* CaCdHgF6 [Imm2, orthorhombic], at the lattice parameters of SrCaHgF6: TM calculated VBM–CBM gap 2.5 eV
* HfS [I41md, tetragonal]: MS1 calculated VBM–CBM gap 0.2 eV
* SrPbBr4 [P4/mmm, tetragonal]: DD-r²SCANH calculated VBM–CBM gap 4.5 eV
* Ca2HgCuP2 [P-6m2, hexagonal]: r²SCAN+SOC calculated VBM–CBM gap 0.0 eV
* Ni3CuAl4 [P4/mmm, tetragonal]: LAK calculated VBM–CBM gap 0.0 eV
* monoclinic As2Se3 [P21/c], -3% uniaxial strain along [001]: DSH calculated VBM–CBM gap 2.1 eV [expt.: unstrained As2Se3 (P21/c): band gap = 2.1 eV (crystalline)]
* Ca4N2ClI [P-6m2], at 8 GPa: TPSSh calculated VBM–CBM gap 2.9 eV
* zinc-blende CdS: HSE calculated VBM–CBM gap 2.1 eV [expt.: band gap = 2.42 eV (sphalerite, 298 K)]